[transition-state theory on r2SCAN+rVV10 (no better than guessing on published processes)] W(110) (clean) vs. a-SiO2 (4.1 OH nm⁻²), initial uptake of isopropoxodimethylaluminium after the inhibitor acetic acid (100 Pa; a layer with a one-molecule gap in each cell wherever it stays), precursor partial pressure 10 Pa (remark: this method missed its lab check on sticking probabilities; first steps on ideal surfaces, not a film's selectivity; one patch of a glass that a learned potential made; the reference surface relaxed to a lower form; the slab has a lower form; this approach missed its lab check on selectivity; uptake on W(110) is rough): base-10 logarithm of the uptake rate on W(110) relative to SiO2 at 150 °C = -17.0, base-10 logarithm of the uptake rate on W(110) relative to SiO2 at 250 °C = -15.1